{"compound": "B3-type AlN with cation-site occupancies of 25% Ca and 25% Sn", "system": "σ = 0, single SQS configuration, Al₂₄Ca₁₂Sn₁₂N₄₈", "method": "HSE06 on r2SCAN+rVV10 geometries", "remark": "not checked against measurements", "highest filled level relative to the wurtzite phase's (aligned at the anions) [eV]": -0.05, "lowest empty level relative to the wurtzite phase's (aligned at the anions) [eV]": 0.01}
{"compound": "bare Pt(111) surface", "system": "ordered monolayer of the phosphonic acid C6H7O3P (R-PO(OH)2 → RPO3H* + ½ H2, R = phenyl), 4.28 molecules/nm², 2 per cell", "method": "rev-vdW-DF2", "remark": "this kind of calculation missed its lab check; such changes were mostly too negative", "change in work function on coating [eV]": -2.19}
{"compound": "α-cristobalite SiO₂(101) terminated by 4.9 non-geminal single silanol groups per nm²", "system": "reaction O-WF5* + N2H4 → O-WF4(NHNH2)* + HF (co-reactant's ligand exchange; following O-H* + WF6 → O-WF5* + HF; the grafted W is bonded to one O of the surface), 1.63 nm² surface cell", "method": "rev-vdW-DF2//r2SCAN+rVV10", "remark": "not checked against measurements", "adsorption energy before reaction (negative if bound) [eV]": -0.93, "reaction energy (from the separated reactants to the separated products) [eV]": 0.47, "reaction energy (from the separated reactants to the separated products, at the best site found) [eV]": -0.25, "reaction energy (from the separated reactants to the adsorbed products, before desorption) [eV]": 0.10, "desorption energy of the gaseous product [eV]": 0.37}
{"compound": "BiSbTe₃", "space_group": "P2/m, monoclinic", "system": "germanium on the antimony site, chemically ordered alloy", "method": "HSE06 + a hydrogenic model with r2SCAN's band mass", "remark": "an unsure finite-size correction; spin-orbit coupling matters here, and is left out; this method missed its lab check", "transition level above valence band (0/-1) [eV]": 0.00, "transition level below conduction band (0/-1) [eV]": 0.63}
{"compound": "the aqueous cleavage of the Zr-O bond of Zr(OH)3-OZr(OH)3 (a cluster model of ZrO2) by HO2⁻ (keeping its O-O bond)", "system": "3 further explicit waters, etchant at 1 mol/L, an alternative to the lowest path found, a path on which the metal first binds the new group", "method": "r2SCAN-D4/SMD//B3LYP-D4", "remark": "this method missed its lab check; the metal has fewer neighbors than in many solids, so may react far more easily than its film; the metal may hold too few waters; ωB97M-V's barriers on metals are below measured ones; forms with a further bridge, which can be much lower, were left out", "Gibbs energy barrier at 25 °C (largest rise from the reactants or any minimum reached first) [kJ/mol]": 34.4}
{"compound": "monoclinic HfO₂", "system": "titanium on the hafnium site complexed with an oxygen-site vacancy, O site, CN = 3 (Hf), d_avg = 2.08 Å, M = 0 μB (q = +2), 1 μB (q = +1)", "method": "r2SCAN meta-GGA", "remark": "the host also self-traps holes; such barriers missed their lab check, and real ones can be far lower", "classical capture barrier from the configuration-coordinate curves (hole capture at charge +1) [eV]": 0.75, "Marcus capture barrier (hole capture at charge +1) [eV]": 0.72}
{"compound": "B₂Ti", "space_group": "P6/mmm, hexagonal", "system": "one F atom captured by the Ti monovacancy", "method": "r2SCAN+rVV10 on rescaled r2SCAN geometries", "remark": "not checked against measurements", "log10 of the vacancies per host atom needed to trap half of the F (100 °C)": -43.0, "log10 of the vacancies per host atom needed to trap half of the F (400 °C)": -24.4, "log10 of the vacancies per host atom needed to trap half of the F (800 °C)": -15.8}
{"compound": "amorphous In-Ga oxide (In:Ga = 1:1)", "system": "O atom (neighbours Ga at 1.84 Å (which has 4 O), Ga at 1.86 Å (4 O), In at 2.16 Å (5 O); 3.61 Å from the defect) at an O vacancy (charge +2; the missing O was bonded to 1 In and 2 Ga; nearest metals Ga at 1.8 Å, In at 1.9 Å, Ga at 2.9 Å, Ga at 3.2 Å and In at 3.7 Å)", "method": "r2SCAN meta-GGA", "remark": "not checked against measurements; a learned potential made the glass; without the cell's charged background, about 0.2 eV higher per unit of positive charge; with the core hole its sign may differ", "initial-state O 1s binding-energy shift (relative to its element's mean in the defect-free film) [eV]": 0.45, "initial-state O 1s binding-energy shift (relative to the same atom without the defect) [eV]": 0.71}